Within r2SCAN, V3Re3OsSi (R-3m) is found to have a magnetization M of 0.00 Bohr magnetons per atom.
Within PBEsol, LaNiPt4 (P-6m2) is found to have an electron-phonon-coupling-weighted log-average phonon energy of 8.9 meV, a defect-free London length λL of 57 nm, a clean-limit coherence length of 1846 nm and a λ × mean-squared phonon energy of 64 meV².
Within isotropic Eliashberg theory in PBEsol, La2Cu2In (P4/mbm) is found to have a superconducting Tc within the isotropic approximation to Eliashberg theory of 1.4 K.
Al₂CoZr₆ (P6̄2m) was studied in r2SCAN, where its mean atomic volume equals 20.2 Å^3/atom.
Within HSE06, Ba₃SeS₂ (P3̄m1) is found to have a theoretical energy band gap of 2.96 eV.
ZnLuPO (R3̄m) was studied in r2SCAN, where its magnetization M equals 0.00 Bohr magnetons per atom.
Within PET-OMat, quasi-harmonic to first order (on a structure that the potential relaxed and DFT didn't), IrCaSi₃ (I4mm) is found to have a direction-averaged linear CTE at 300 K (MLIP) of 10.1 ppm/°C, a MLIP-predicted mean CLTE, 300 K to 1000 K of 10.9 ppm/°C, an average Grüneisen parameter at 300 K from a machine-learning potential of 1.56, an a-axis CTE at 300 K (MLIP) of 15.7 ppm/°C, a linear thermal expansivity parallel to b at T = 300 K (machine-learned force field) of 15.7 ppm/°C and an αc (300 K, MLIP) of -1.3 ppm/°C.
GaVRu₂ (Cmcm) was studied in PBE, where its magnetization M equals 0.00 Bohr magnetons per atom.